Calculated properties

PBEsol gives polar orthorhombic HfO2 [No. 29] (uniaxial [001] strain of -4.5%) a lowest zone-centre optic mode frequency (negative when imaginary) of 130.1 cm-1, an average κ_L at 300 K of 13.64 W/(m·K) and an average lattice thermal conductivity of the isotopically pure crystal at 300 K of 13.69 W/(m·K). Experimentally, unstrained HfO2 (monoclinic, P21/c) has a thermal conductivity of 1.14 W/(m K). HSEsol gives Nb5Ni [No. 123] a lowest zone-centre optic mode frequency (negative when imaginary) of 54.10 cm-1.